DFT results

Hg₃S₂Se (#9), (010) facet, 6.3 Å slab
functional: HSE06
ionization potential (IP): 5.98 eV